Simulation summary

Crystal; Case; Functional; Remark; Result
pristine Mo(110); "MoO2Cl2 adsorbed on a full inhibitor layer of benzenethiol (bound by PhSH → C6H5S* + ½ H2; 2.0 per nm²), in-plane cell area 1.54 nm²"; r²SCAN+rVV10; the inhibitors move aside, over an unknown barrier; "shortest O–Mo distance between the molecule and the surface (O in the molecule, Mo in the surface) 2.06 angstrom; min. d(Mo···Mo) between adsorbate and surface 2.71 angstrom; h(Mo) of the precursor above the uppermost heavy atom of the unperturbed layer 0.3 angstrom; adsorbate net charge from Bader analysis -1.48 e"
OH-terminated amorphous SiO₂ (4.1 OH nm⁻²); "MoCl5 adsorbed on a full inhibitor layer of octylphosphonic acid (bound by OctPO3H2 + OH* → PC8H18O3* + H2O; 4.1 per nm²), less one molecule per cell,, supercell area 1.45 nm², p_gas = 10 Pa"; transition-state theory on rev-vdW-DF2//r²SCAN+rVV10; "not checked against measurements; one patch of a glass that a learned potential made; the reference layer relaxed to a lower form; the slab has a lower form; with estimated vibrations"; log10 of the fractional coverage of physisorbed or chemisorbed intact molecules in equilibrium with the gas at 400 °C, not counting reactions -7.9
pristine W(110); "reaction MoCl5 → MoCl4* + Cl* at a full inhibitor layer of butanal (bound by butanal → C4H7O* + ½ H2; 4.0 per nm²), less one molecule per cell,, in-plane cell area 1.48 nm²"; optB88-vdW//r²SCAN+rVV10; "not checked against measurements; other bonds change too; the inhibitors move aside, over an unknown barrier"; "transition-state level, with the zero of energy at the separated reactants -3.19 eV; surface reaction barrier starting from the adsorbed state 0.78 eV; shift of the transition-state energy by the inhibitor, inhibited less uninhibited surface, each at its best site 2.80 eV; ΔE, separated reactants → adsorbed products -3.14 eV"
wurtzite CoO(0001) with 5.7 bridging OH per nm² (a model of cobalt's native oxide); "reaction [C6H6N]* + Ru(tmm)(CO)3 → [C6H6N]Ru(tmm)(CO)2* + CO (Ru(tmm)(CO)3 = tricarbonyl(trimethylenemethane)ruthenium) at a full inhibitor layer of aniline (bound by aniline + OH* → C6H6N* + H2O; 3.6 per nm²), 1.40 nm² cell, gas at 10 Pa"; transition-state theory on optB88-vdW//r²SCAN+rVV10; "not checked against measurements; from a constrained structure, not a true saddle; this method nearly closes the oxide's gap; with estimated vibrations"; log10 of the rate constant from the adsorbed state in s⁻¹ at 250 °C -26.3
product state of O-H* + MoO₂Br₂ → O-MoO₂Br* + HBr on hydroxylated monoclinic ZrO₂(-111) (4.5 bridging OH nm⁻²); reaction MoO2Br* + H2 → MoHOBr(OH)*, in-plane cell area 1.33 nm²; r²SCAN+rVV10; -; "product-state length of the newly formed H–O bond 0.96 angstrom; product-state length of the newly formed Mo–H bond 1.68 angstrom"
OH-terminated hexagonal La₂O₃(0001) at a coverage of 10.0 OH nm⁻²; "reaction MoCl5 → MoCl4* + Cl* at a full inhibitor layer of butanethiol (bound by BuSH + OH* → C4H9S* + H2O; 5.8 per nm²), in-plane cell area 1.20 nm²"; rev-vdW-DF2//r²SCAN+rVV10; "not checked against measurements; a structure isn't fully relaxed; a surface atom is drawn up, over an unknown barrier; from a constrained structure, not a true saddle; the slab has a lower form; the surface has many forms, and lower ones may exist"; "transition-state level, with the zero of energy at the separated reactants 3.43 eV; surface reaction barrier starting from the adsorbed state 3.90 eV; shift of the transition-state energy by the inhibitor, inhibited less uninhibited surface, each at its best site 7.08 eV"
OH-terminated amorphous HfO₂ (6.7 OH nm⁻²); "reaction OctPO3H2* → OctPO3H2 at a full inhibitor layer of octylphosphonic acid (bound by OctPO3H2 + OH* → PC8H17O3* + H* + H2O; 5.0 per nm²), in-plane cell area 1.19 nm²"; optB88-vdW//r²SCAN+rVV10; "r2SCAN+rVV10 missed its lab check on layers' densities and losses; one patch of a glass that a learned potential made"; reaction energy with products at infinite separation 2.66 eV
pristine Ru(0001); "reaction HfCp(NMe2)3 → Hf(C5H5)(NMe2)2* + NMe2* (HfCp(NMe2)3 = (cyclopentadienyl)tris(dimethylamido)hafnium) at a full inhibitor layer of butyl(dimethylamino)dimethylsilane (bound by SiMe2(nBu)(NMe2) → SiC8H20N* + ½ H2; 1.9 per nm²), supercell area 1.57 nm², p_gas = 10 Pa"; transition-state theory on optB88-vdW//r²SCAN+rVV10; "not checked against measurements; a product has no bond to the surface, and might desorb; other bonds change too; the inhibitors move aside, over an unknown barrier; the product can fall back, so it assumes a further step that takes 1 s; with estimated vibrations"; "log10 of the net turnover frequency in s⁻¹ at 150 °C, neglecting competing reactions -25.4; log10 of the net turnover frequency in s⁻¹ at 250 °C, neglecting competing reactions -22.0; log10 of the net turnover frequency in s⁻¹ at 350 °C, neglecting competing reactions -21.2"